When Y<sub>3</sub>ZnN (Pm-3m, No. 221) is calculated with HSEsol, the lowest Γ-point phonon frequency excluding acoustic modes (imaginary reported as negative) is 94.23 1/cm.
When AlYSe<sub>3</sub> (R3m, No. 160) is calculated with optB86b-vdW, the computed energy band gap is 1.21 eV.
We ran r2SCAN on In3Ga2As2Sb3 (R3m) and found that its average volume per atom is 30.0 Å3/atom.
We ran r2SCAN on GaAl<sub>3</sub>C<sub>2</sub>O<sub>2</sub> (Fmm2, No. 42) (+1.6% [010] uniaxial strain) and found that its average volume per atom is 11.5 Å3/atom.
We ran r2SCAN on L1₁-ordered CuPt (under biaxial strain of +4.5% in the (11-20) plane, other dimensions fixed) (remark: without LO-TO splitting) and found that its ω<sub>max</sub>(Γ) is 175 1/cm.
We ran r2SCAN on Ga7P5As2 (R3m) (on the lattice of Al7P5As2) and found that its mean NN distance is 2.383 Å and its average distance from the Ga site to its 4 nearest neighbors is 2.397 Å.
We ran DD-RSH-CAM on Nb<sub>2</sub>Mg<sub>3</sub>O<sub>8</sub> (C2/m, No. 12) and found that its computed energy band gap is 7.78 eV.
We ran PET-OMAD-S (machine-learned potential) on AlSc<sub>3</sub>AsS<sub>3</sub> (Immm, No. 71) and found that its enthalpy of formation is -1.50 eV atom⁻¹.